Computed values

| crystal | system | theory | remark | Ru-C distance in the transition state (breaking bond) [Å] | magnitude of the transition state's imaginary frequency (rigid slab) [cm-1] | net Bader charge on the adsorbate in the transition state [e] | zero-point correction to the forward barrier [eV] |
|---|---|---|---|---|---|---|---|
| reaction Ru(dmbd)(CO)3* → Ru(dmbd)(CO)2* + CO* on Ru(10-11) | dmbd: 2,3-dimethylbutadiene | rev-vdW-DF2 | it probably has a faster way to split | 2.38 | 65 | -1.11 | -0.01 |